Calculated properties

Calculations on Ca2WPN5 (Pmc21) with G₀W₀@r²SCAN yield a calculated excess of the least direct gap over the band gap by G0W0, before the exciton of 0.04 eV.